Within r2SCAN with HSE06 band edges, Ni on Mg's site in Mg3Al14O24 in Cm (site 2a at 0.17 0 0.42) (remark: further charges may be stable) is found to have a number of unpaired electrons (q = +1) of 3, a number of unpaired electrons (q = 0) of 2 and a number of unpaired electrons (q = -1) of 1.